Simulation summary

Calculations on Y2AuAl (P4/mmm) with r2SCAN yield a shortest Y–Au distance of 3.09 Å and a shortest Y–Al distance of 3.16 Å.

Calculations on Y2NiRuAl (Imm2) with r2SCAN yield a shortest Ni–Al distance of 2.49 Å, a shortest Ru–Al distance of 2.54 Å and a shortest Y–Ni distance of 2.90 Å.